First-principles data

TlIn2WF8 [C2/m]; r2SCAN+U; density of states effective mass for electrons 2.2 mₑ; effective DOS Nc (T = 300 K) 8.3e+19 cm^-3; energy distance to the next-lowest conduction band with the same spin orientation 1.02 eV; hole effective mass 1.3 mₑ; density of states effective mass of holes 3.7 mₑ; 300 K effective density of valence-band states NV 1.8e+20 cm^-3
CdBr2 [R-3m]; r2SCAN+rVV10; density of states effective mass for electrons 0.29 mₑ; effective DOS Nc (T = 300 K) 3.8e+18 cm^-3; energy offset of the second conduction band from the first 1.04 eV; hole effective mass 2.7 mₑ; density of states effective mass of holes 11 mₑ; 300 K effective density of valence-band states NV 9.6e+20 cm^-3